When tetragonal NiPdMg2 (space group P4/mmm) is calculated with DFT (PBEsol) (remark: without LO-TO splitting), the highest zone-center phonon is 330 cm⁻¹.

We ran DFT (PBEsol) on Pb4ZnS4Se (space group R3m) (remark: without LO-TO splitting) and found that its highest zone-center phonon is 291 cm⁻¹.

We ran PET-MAD-S 1.6 (machine-learned potential) on Li2InAlSeS3 (space group P1) (+0.8% biaxial strain in the (001) plane) (remark: without LO-TO splitting) and found that its highest zone-center phonon is 429 cm⁻¹.

We ran HSE06 hybrid DFT on tetragonal Au2CuAsS4 (space group I-42m) (lattice parameters set to CuAu2AsSe4 values) (remark: without LO-TO splitting) and found that its highest zone-center phonon is 304 cm⁻¹.